First-principles data

Within DFT-PBEsol, Nb₄CrSi₃ in #140 is found to have a bulk modulus B_0 of 213 GPa.
Within DFT-r2SCAN, V4Zn in I4/mmm is found to have a formation energy per atom of -0.03 eV per atom.